| formula | case | method | remark | result |
|---|---|---|---|---|
| silicon-I | Pt_Si defect, charge -1, spin 1/2, about C1 symmetry, nucleus: Si with 1 Pt at 2.32 Å and 3 Si at 2.34 to 2.40 Å, 2.32 Å from the atom with the most spin | HSE06 hybrid DFT | not the lowest state that a search found; the ground state is unsure; rough, as it's sensitive to the k-mesh; the isotropic part lacks core polarization | ²⁹Si isotropic hyperfine coupling constant -72.0 MHz; ²⁹Si dipolar hyperfine coupling T (A∥ = a_iso + 2T) -12.4 MHz |
| wurtzite AlN co-doped with Hf on 2.08% of cation sites and C on 2.08% of anion sites | stress-free, one quasi-random Al47HfCN47 cell | DFT-LDA | - | static dielectric tensor component ε_11 = ε_22 at constant strain (3 ∥ c) 8.28; static k value along c at fixed strain 10.65 |